Simulation summary

gaseous BEt2 (name: diethylboron) was studied in G0W0@ωB97X-D3(BJ)//ωB97X-D3(BJ) (remark: not checked against measurements), where its binding energy of occupied level 7 (counted from the highest, with levels of like energy grouped) equals 14.9 eV, its binding energy of occupied level 8 (counted from the highest, with levels of like energy grouped) equals 15.2 eV, its binding energy of occupied level 9 (counted from the highest, with levels of like energy grouped) equals 15.4 eV, its binding energy of occupied level 10 (counted from the highest, with levels of like energy grouped) equals 15.5 eV, its binding energy of occupied level 11 (counted from the highest, with levels of like energy grouped) equals 15.8 eV and its binding energy of occupied level 12 (counted from the highest, with levels of like energy grouped) equals 20.2 eV.

gaseous Hf(CF3)(OMe)3 (name: trimethoxo(trifluoromethyl)hafnium) was studied in G0W0@ωB97X-D3(BJ)//ωB97X-D3(BJ) (remark: not checked against measurements), where its binding energy of occupied level 7 (counted from the highest, with levels of like energy grouped) equals 15.6 eV, its binding energy of occupied level 8 (counted from the highest, with levels of like energy grouped) equals 15.6 eV, its binding energy of occupied level 9 (counted from the highest, with levels of like energy grouped) equals 15.7 eV, its binding energy of occupied level 10 (counted from the highest, with levels of like energy grouped) equals 16.0 eV, its binding energy of occupied level 11 (counted from the highest, with levels of like energy grouped) equals 17.8 eV and its binding energy of occupied level 12 (counted from the highest, with levels of like energy grouped) equals 18.6 eV.

Within G0W0@ωB97X-D3(BJ)//ωB97X-D3(BJ), gaseous WCp(NO) (name: (cyclopentadienyl)(nitrosyl)tungsten) (remark: not checked against measurements; a ground state's spin is unsure; spin-contaminated) is found to have a binding energy of occupied level 7 (counted from the highest, with levels of like energy grouped) of 9.9 eV, a binding energy of occupied level 8 (counted from the highest, with levels of like energy grouped) of 10.1 eV, a binding energy of occupied level 9 (counted from the highest, with levels of like energy grouped) of 10.4 eV, a binding energy of occupied level 10 (counted from the highest, with levels of like energy grouped) of 13.6 eV, a binding energy of occupied level 11 (counted from the highest, with levels of like energy grouped) of 13.8 eV and a binding energy of occupied level 12 (counted from the highest, with levels of like energy grouped) of 14.0 eV.

Within G0W0@ωB97X-D3(BJ)//ωB97X-D3(BJ), gaseous C6F12O (name: perfluoro(2-methyl-3-pentanone)) is found to have a binding energy of occupied level 7 (counted from the highest, with levels of like energy grouped) of 16.7 eV, a binding energy of occupied level 8 (counted from the highest, with levels of like energy grouped) of 17.0 eV, a binding energy of occupied level 9 (counted from the highest, with levels of like energy grouped) of 17.7 eV, a binding energy of occupied level 10 (counted from the highest, with levels of like energy grouped) of 18.0 eV, a binding energy of occupied level 11 (counted from the highest, with levels of like energy grouped) of 18.4 eV and a binding energy of occupied level 12 (counted from the highest, with levels of like energy grouped) of 19.7 eV.

gaseous Ta(SiH3)F4 (name: tetrafluoro(silyl)tantalum) was studied in G0W0@ωB97X-D3(BJ)//ωB97X-D3(BJ) (remark: not checked against measurements), where its binding energy of occupied level 7 (counted from the highest, with levels of like energy grouped) equals 16.0 eV, its binding energy of occupied level 8 (counted from the highest, with levels of like energy grouped) equals 16.7 eV, its binding energy of occupied level 9 (counted from the highest, with levels of like energy grouped) equals 17.3 eV, its binding energy of occupied level 10 (counted from the highest, with levels of like energy grouped) equals 17.4 eV, its binding energy of occupied level 11 (counted from the highest, with levels of like energy grouped) equals 17.8 eV and its binding energy of occupied level 12 (counted from the highest, with levels of like energy grouped) equals 18.4 eV.

gaseous BFCl (name: chlorofluoroboron) was studied in G0W0@ωB97X-D3(BJ)//ωB97X-D3(BJ) (remark: not checked against measurements), where its binding energy of occupied level 7 (counted from the highest, with levels of like energy grouped) equals 17.5 eV, its binding energy of occupied level 8 (counted from the highest, with levels of like energy grouped) equals 17.5 eV, its binding energy of occupied level 9 (counted from the highest, with levels of like energy grouped) equals 17.9 eV, its binding energy of occupied level 10 (counted from the highest, with levels of like energy grouped) equals 20.2 eV, its binding energy of occupied level 11 (counted from the highest, with levels of like energy grouped) equals 26.5 eV and its binding energy of occupied level 12 (counted from the highest, with levels of like energy grouped) equals 39.0 eV.

gaseous MoOCl(OMe) (name: chloro(methoxo)oxomolybdenum) was studied in G0W0@ωB97X-D3(BJ)//ωB97X-D3(BJ) (remark: not checked against measurements), where its binding energy of occupied level 7 (counted from the highest, with levels of like energy grouped) equals 12.5 eV, its binding energy of occupied level 8 (counted from the highest, with levels of like energy grouped) equals 12.6 eV, its binding energy of occupied level 9 (counted from the highest, with levels of like energy grouped) equals 12.6 eV, its binding energy of occupied level 10 (counted from the highest, with levels of like energy grouped) equals 13.6 eV, its binding energy of occupied level 11 (counted from the highest, with levels of like energy grouped) equals 14.1 eV and its binding energy of occupied level 12 (counted from the highest, with levels of like energy grouped) equals 16.2 eV.

Within G0W0@ωB97X-D3(BJ)//ωB97X-D3(BJ), gaseous SO2(OH) (name: hydroxodioxosulfur) (remark: not checked against measurements) is found to have a binding energy of occupied level 7 (counted from the highest, with levels of like energy grouped) of 16.4 eV, a binding energy of occupied level 8 (counted from the highest, with levels of like energy grouped) of 17.0 eV, a binding energy of occupied level 9 (counted from the highest, with levels of like energy grouped) of 17.4 eV, a binding energy of occupied level 10 (counted from the highest, with levels of like energy grouped) of 17.8 eV, a binding energy of occupied level 11 (counted from the highest, with levels of like energy grouped) of 18.7 eV and a binding energy of occupied level 12 (counted from the highest, with levels of like energy grouped) of 19.3 eV.

Within G0W0@ωB97X-D3(BJ)//ωB97X-D3(BJ), gaseous As(SiH3)2 (name: bis(silyl)arsenic) (remark: not checked against measurements) is found to have a binding energy of occupied level 7 (counted from the highest, with levels of like energy grouped) of 13.1 eV, a binding energy of occupied level 8 (counted from the highest, with levels of like energy grouped) of 16.5 eV, a binding energy of occupied level 9 (counted from the highest, with levels of like energy grouped) of 16.9 eV, a binding energy of occupied level 10 (counted from the highest, with levels of like energy grouped) of 17.8 eV, a binding energy of occupied level 11 (counted from the highest, with levels of like energy grouped) of 19.7 eV and a binding energy of occupied level 12 (counted from the highest, with levels of like energy grouped) of 20.2 eV.

Within G0W0@ωB97X-D3(BJ)//ωB97X-D3(BJ), gaseous SiCpCl2 (name: dichloro(cyclopentadienyl)silicon) (remark: not checked against measurements) is found to have a binding energy of occupied level 7 (counted from the highest, with levels of like energy grouped) of 12.3 eV, a binding energy of occupied level 8 (counted from the highest, with levels of like energy grouped) of 12.7 eV, a binding energy of occupied level 9 (counted from the highest, with levels of like energy grouped) of 13.0 eV, a binding energy of occupied level 10 (counted from the highest, with levels of like energy grouped) of 13.2 eV, a binding energy of occupied level 11 (counted from the highest, with levels of like energy grouped) of 13.4 eV and a binding energy of occupied level 12 (counted from the highest, with levels of like energy grouped) of 14.1 eV.

gaseous Cp (name: cyclopentadienyl radical) was studied in G0W0@ωB97X-D3(BJ)//ωB97X-D3(BJ) (remark: not checked against measurements), where its binding energy of occupied level 7 (counted from the highest, with levels of like energy grouped) equals 13.7 eV, its binding energy of occupied level 8 (counted from the highest, with levels of like energy grouped) equals 14.1 eV, its binding energy of occupied level 9 (counted from the highest, with levels of like energy grouped) equals 17.6 eV, its binding energy of occupied level 10 (counted from the highest, with levels of like energy grouped) equals 18.2 eV, its binding energy of occupied level 11 (counted from the highest, with levels of like energy grouped) equals 22.1 eV and its binding energy of occupied level 12 (counted from the highest, with levels of like energy grouped) equals 22.8 eV.

gaseous CH2(SiCl3)2 (name: bis(trichlorosilyl)methane) was studied in G0W0@ωB97X-D3(BJ)//ωB97X-D3(BJ), where its binding energy of occupied level 7 (counted from the highest, with levels of like energy grouped) equals 14.9 eV, its binding energy of occupied level 8 (counted from the highest, with levels of like energy grouped) equals 15.4 eV, its binding energy of occupied level 9 (counted from the highest, with levels of like energy grouped) equals 16.1 eV, its binding energy of occupied level 10 (counted from the highest, with levels of like energy grouped) equals 17.6 eV and its binding energy of occupied level 11 (counted from the highest, with levels of like energy grouped) equals 18.0 eV.

Within G0W0@ωB97X-D3(BJ)//ωB97X-D3(BJ), gaseous WF2Cl4 (name: tetrachlorodifluorotungsten) (remark: not checked against measurements) is found to have a binding energy of occupied level 7 (counted from the highest, with levels of like energy grouped) of 15.6 eV, a binding energy of occupied level 8 (counted from the highest, with levels of like energy grouped) of 15.9 eV, a binding energy of occupied level 9 (counted from the highest, with levels of like energy grouped) of 16.0 eV, a binding energy of occupied level 10 (counted from the highest, with levels of like energy grouped) of 17.1 eV, a binding energy of occupied level 11 (counted from the highest, with levels of like energy grouped) of 18.6 eV and a binding energy of occupied level 12 (counted from the highest, with levels of like energy grouped) of 25.5 eV.

gaseous V(SMe)4 (name: tetrakis(methanethiolato)vanadium) was studied in G0W0@ωB97X-D3(BJ)//ωB97X-D3(BJ) (remark: not checked against measurements), where its binding energy of occupied level 7 (counted from the highest, with levels of like energy grouped) equals 10.3 eV, its binding energy of occupied level 8 (counted from the highest, with levels of like energy grouped) equals 10.5 eV, its binding energy of occupied level 9 (counted from the highest, with levels of like energy grouped) equals 12.4 eV, its binding energy of occupied level 10 (counted from the highest, with levels of like energy grouped) equals 12.8 eV, its binding energy of occupied level 11 (counted from the highest, with levels of like energy grouped) equals 13.0 eV and its binding energy of occupied level 12 (counted from the highest, with levels of like energy grouped) equals 14.7 eV.

gaseous Ta(NtBu)(NEt2) (name: (tert-butylimido)(diethylamido)tantalum) was studied in G0W0@ωB97X-D3(BJ)//ωB97X-D3(BJ) (remark: not checked against measurements), where its binding energy of occupied level 7 (counted from the highest, with levels of like energy grouped) equals 12.8 eV, its binding energy of occupied level 8 (counted from the highest, with levels of like energy grouped) equals 13.0 eV, its binding energy of occupied level 9 (counted from the highest, with levels of like energy grouped) equals 13.6 eV, its binding energy of occupied level 10 (counted from the highest, with levels of like energy grouped) equals 13.8 eV, its binding energy of occupied level 11 (counted from the highest, with levels of like energy grouped) equals 14.6 eV and its binding energy of occupied level 12 (counted from the highest, with levels of like energy grouped) equals 14.8 eV.

gaseous SbF4 (name: antimony tetrafluoride) was studied in G0W0@ωB97X-D3(BJ)//ωB97X-D3(BJ) (remark: not checked against measurements), where its binding energy of occupied level 7 (counted from the highest, with levels of like energy grouped) equals 18.1 eV, its binding energy of occupied level 8 (counted from the highest, with levels of like energy grouped) equals 20.7 eV, its binding energy of occupied level 9 (counted from the highest, with levels of like energy grouped) equals 21.3 eV, its binding energy of occupied level 10 (counted from the highest, with levels of like energy grouped) equals 36.4 eV, its binding energy of occupied level 11 (counted from the highest, with levels of like energy grouped) equals 37.3 eV and its binding energy of occupied level 12 (counted from the highest, with levels of like energy grouped) equals 37.9 eV.

Within G0W0@ωB97X-D3(BJ)//ωB97X-D3(BJ), gaseous Zr(vinyl)Cl3 (name: trichloro(vinyl)zirconium) (remark: not checked against measurements) is found to have a binding energy of occupied level 7 (counted from the highest, with levels of like energy grouped) of 13.1 eV, a binding energy of occupied level 8 (counted from the highest, with levels of like energy grouped) of 15.1 eV, a binding energy of occupied level 9 (counted from the highest, with levels of like energy grouped) of 16.9 eV, a binding energy of occupied level 10 (counted from the highest, with levels of like energy grouped) of 19.8 eV, a binding energy of occupied level 11 (counted from the highest, with levels of like energy grouped) of 24.3 eV and a binding energy of occupied level 12 (counted from the highest, with levels of like energy grouped) of 24.7 eV.

Within G0W0@ωB97X-D3(BJ)//ωB97X-D3(BJ), gaseous GeF4(OMe2) (name: (dimethyl ether)tetrafluorogermanium) is found to have a binding energy of occupied level 7 (counted from the highest, with levels of like energy grouped) of 15.6 eV, a binding energy of occupied level 8 (counted from the highest, with levels of like energy grouped) of 15.9 eV, a binding energy of occupied level 9 (counted from the highest, with levels of like energy grouped) of 16.3 eV, a binding energy of occupied level 10 (counted from the highest, with levels of like energy grouped) of 17.3 eV, a binding energy of occupied level 11 (counted from the highest, with levels of like energy grouped) of 17.8 eV and a binding energy of occupied level 12 (counted from the highest, with levels of like energy grouped) of 17.8 eV.

gaseous BMe2(StBu) (name: (tert-butanethiolato)dimethylborane) was studied in G0W0@ωB97X-D3(BJ)//ωB97X-D3(BJ), where its binding energy of occupied level 7 (counted from the highest, with levels of like energy grouped) equals 13.6 eV, its binding energy of occupied level 8 (counted from the highest, with levels of like energy grouped) equals 13.9 eV, its binding energy of occupied level 9 (counted from the highest, with levels of like energy grouped) equals 14.4 eV, its binding energy of occupied level 10 (counted from the highest, with levels of like energy grouped) equals 14.8 eV, its binding energy of occupied level 11 (counted from the highest, with levels of like energy grouped) equals 15.4 eV and its binding energy of occupied level 12 (counted from the highest, with levels of like energy grouped) equals 16.1 eV.

gaseous Si(CH2SiMe3)(OMe)3 (name: trimethoxy(trimethylsilylmethyl)silane) was studied in G0W0@ωB97X-D3(BJ)//ωB97X-D3(BJ), where its binding energy of occupied level 7 (counted from the highest, with levels of like energy grouped) equals 11.6 eV, its binding energy of occupied level 8 (counted from the highest, with levels of like energy grouped) equals 12.2 eV, its binding energy of occupied level 9 (counted from the highest, with levels of like energy grouped) equals 12.9 eV, its binding energy of occupied level 10 (counted from the highest, with levels of like energy grouped) equals 13.4 eV, its binding energy of occupied level 11 (counted from the highest, with levels of like energy grouped) equals 13.8 eV and its binding energy of occupied level 12 (counted from the highest, with levels of like energy grouped) equals 14.2 eV.

Within G0W0@ωB97X-D3(BJ)//ωB97X-D3(BJ), gaseous NbCl5(NCMe) (name: (acetonitrile)pentachloroniobium) (remark: not checked against measurements) is found to have a binding energy of occupied level 7 (counted from the highest, with levels of like energy grouped) of 13.3 eV, a binding energy of occupied level 8 (counted from the highest, with levels of like energy grouped) of 13.7 eV, a binding energy of occupied level 9 (counted from the highest, with levels of like energy grouped) of 14.3 eV, a binding energy of occupied level 10 (counted from the highest, with levels of like energy grouped) of 16.7 eV, a binding energy of occupied level 11 (counted from the highest, with levels of like energy grouped) of 17.3 eV and a binding energy of occupied level 12 (counted from the highest, with levels of like energy grouped) of 18.8 eV.

gaseous NiMe2 (name: dimethylnickel) was studied in G0W0@ωB97X-D3(BJ)//ωB97X-D3(BJ) (remark: not checked against measurements; a ground state's spin is unsure), where its binding energy of occupied level 7 (counted from the highest, with levels of like energy grouped) equals 11.4 eV, its binding energy of occupied level 8 (counted from the highest, with levels of like energy grouped) equals 12.1 eV, its binding energy of occupied level 9 (counted from the highest, with levels of like energy grouped) equals 12.2 eV, its binding energy of occupied level 10 (counted from the highest, with levels of like energy grouped) equals 12.4 eV, its binding energy of occupied level 11 (counted from the highest, with levels of like energy grouped) equals 12.7 eV and its binding energy of occupied level 12 (counted from the highest, with levels of like energy grouped) equals 13.4 eV.

gaseous Ru(O)H2 (name: dihydridooxoruthenium) was studied in G0W0@ωB97X-D3(BJ)//ωB97X-D3(BJ) (remark: not checked against measurements), where its binding energy of occupied level 7 (counted from the highest, with levels of like energy grouped) equals 12.7 eV, its binding energy of occupied level 8 (counted from the highest, with levels of like energy grouped) equals 13.0 eV, its binding energy of occupied level 9 (counted from the highest, with levels of like energy grouped) equals 13.9 eV, its binding energy of occupied level 10 (counted from the highest, with levels of like energy grouped) equals 14.4 eV, its binding energy of occupied level 11 (counted from the highest, with levels of like energy grouped) equals 27.7 eV and its binding energy of occupied level 12 (counted from the highest, with levels of like energy grouped) equals 29.0 eV.

gaseous SiCl2(PH3) (name: dichloro(phosphine)silicon) was studied in G0W0@ωB97X-D3(BJ)//ωB97X-D3(BJ), where its binding energy of occupied level 7 (counted from the highest, with levels of like energy grouped) equals 15.5 eV and its binding energy of occupied level 8 (counted from the highest, with levels of like energy grouped) equals 16.5 eV.

gaseous HfF4(NMe3) (name: tetrafluoro(trimethylamine)hafnium) was studied in G0W0@ωB97X-D3(BJ)//ωB97X-D3(BJ) (remark: not checked against measurements), where its binding energy of occupied level 7 (counted from the highest, with levels of like energy grouped) equals 14.9 eV, its binding energy of occupied level 8 (counted from the highest, with levels of like energy grouped) equals 15.0 eV, its binding energy of occupied level 9 (counted from the highest, with levels of like energy grouped) equals 15.3 eV, its binding energy of occupied level 10 (counted from the highest, with levels of like energy grouped) equals 15.6 eV, its binding energy of occupied level 11 (counted from the highest, with levels of like energy grouped) equals 15.7 eV and its binding energy of occupied level 12 (counted from the highest, with levels of like energy grouped) equals 17.2 eV.

Within G0W0@ωB97X-D3(BJ)//ωB97X-D3(BJ), gaseous Ge(vinyl)2 (name: divinylgermanium) is found to have a binding energy of occupied level 7 (counted from the highest, with levels of like energy grouped) of 15.1 eV, a binding energy of occupied level 8 (counted from the highest, with levels of like energy grouped) of 15.8 eV, a binding energy of occupied level 9 (counted from the highest, with levels of like energy grouped) of 16.7 eV, a binding energy of occupied level 10 (counted from the highest, with levels of like energy grouped) of 18.6 eV and a binding energy of occupied level 11 (counted from the highest, with levels of like energy grouped) of 19.4 eV.

gaseous CFBr2I (name: dibromofluoroiodomethane) was studied in G0W0@ωB97X-D3(BJ)//ωB97X-D3(BJ), where its binding energy of occupied level 7 (counted from the highest, with levels of like energy grouped) equals 13.5 eV, its binding energy of occupied level 8 (counted from the highest, with levels of like energy grouped) equals 13.7 eV, its binding energy of occupied level 9 (counted from the highest, with levels of like energy grouped) equals 17.4 eV and its binding energy of occupied level 10 (counted from the highest, with levels of like energy grouped) equals 17.7 eV.

Within G0W0@ωB97X-D3(BJ)//ωB97X-D3(BJ), gaseous Mo(CO)4(NH3) (name: amminetetracarbonylmolybdenum) (remark: not checked against measurements) is found to have a binding energy of occupied level 7 (counted from the highest, with levels of like energy grouped) of 14.5 eV, a binding energy of occupied level 8 (counted from the highest, with levels of like energy grouped) of 15.3 eV, a binding energy of occupied level 9 (counted from the highest, with levels of like energy grouped) of 17.5 eV, a binding energy of occupied level 10 (counted from the highest, with levels of like energy grouped) of 18.1 eV, a binding energy of occupied level 11 (counted from the highest, with levels of like energy grouped) of 18.3 eV and a binding energy of occupied level 12 (counted from the highest, with levels of like energy grouped) of 18.5 eV.

gaseous AlH2(AsH3) (name: (arsine)dihydridoaluminium) was studied in G0W0@ωB97X-D3(BJ)//ωB97X-D3(BJ) (remark: not checked against measurements), where its binding energy of occupied level 7 (counted from the highest, with levels of like energy grouped) equals 14.3 eV and its binding energy of occupied level 8 (counted from the highest, with levels of like energy grouped) equals 21.9 eV.

Within G0W0@ωB97X-D3(BJ)//ωB97X-D3(BJ), gaseous RuCp(allyl)(CO) (name: (allyl)(carbonyl)(cyclopentadienyl)ruthenium) (remark: not checked against measurements) is found to have a binding energy of occupied level 7 (counted from the highest, with levels of like energy grouped) of 10.8 eV, a binding energy of occupied level 8 (counted from the highest, with levels of like energy grouped) of 12.9 eV, a binding energy of occupied level 9 (counted from the highest, with levels of like energy grouped) of 13.5 eV, a binding energy of occupied level 10 (counted from the highest, with levels of like energy grouped) of 13.9 eV, a binding energy of occupied level 11 (counted from the highest, with levels of like energy grouped) of 14.3 eV and a binding energy of occupied level 12 (counted from the highest, with levels of like energy grouped) of 14.9 eV.

gaseous CoH2F (name: fluorodihydridocobalt) was studied in G0W0@ωB97X-D3(BJ)//ωB97X-D3(BJ) (remark: not checked against measurements; a ground state's spin is unsure; a species has a lower, rearranged form), where its binding energy of occupied level 7 (counted from the highest, with levels of like energy grouped) equals 34.8 eV.

gaseous AlMeBr (name: bromo(methyl)aluminium) was studied in G0W0@ωB97X-D3(BJ)//ωB97X-D3(BJ) (remark: not checked against measurements), where its binding energy of occupied level 7 (counted from the highest, with levels of like energy grouped) equals 13.9 eV, its binding energy of occupied level 8 (counted from the highest, with levels of like energy grouped) equals 14.4 eV, its binding energy of occupied level 9 (counted from the highest, with levels of like energy grouped) equals 22.4 eV and its binding energy of occupied level 10 (counted from the highest, with levels of like energy grouped) equals 23.7 eV.